DFT results

According to the free ion's multiplets, CaEuAlO4 in I4mm has a free f ion's effective moment at 300 K of 3.1 μB.